Compound	Symmetry	Functional	Free path beyond which half of the heat is carried at 600 K by the Boltzmann equation in r2SCAN+U [nm]	Share of the heat-carrying phonons' scattering that is by four-phonon collisions at 600 K by the Boltzmann equation in r2SCAN+U [%]
Ca(VO)2(PO4)2	Fdd2	r2SCAN+U	9.5	24.9